First-principles data

HSE06 hybrid DFT gives Ca2Co3Zn (space group R-3m) a calculated band gap of 0.0 eV. HSE03 gives Nb3TiCN2 (space group Immm, orthorhombic) a calculated band gap of 0.0 eV.